DFT results

crystal; symmetry; method; softest optical mode frequency at q = 0 (negative if unstable) [1/cm]
Sc2HgIn; Fm-3m; SevenNet-0 (machine-learned potential); 68.39